DFT results

Q: What does r2SCAN+rVV10 give for KZrSe2 in P63/mmc?
A: The transport spin polarisation Pt (negative for minority spin) is -2 %, the root-mean-square band velocity at EF is 4.06 10⁵ m/s, the min. plasma freq. over all directions is 0.28 eV, the ρ0λ is 39.0 10⁻¹⁶ Ω m², the product of bulk resistivity and mean free path along the most favourable axis is 26.3 10⁻¹⁶ Ω m² and the plasma frequency maximized over polarization directions is 2.99 eV.

Q: What does r2SCAN+rVV10 give for Hg5Cl4 in C2/m?
A: The volume per atom is 26.6 A^3/atom.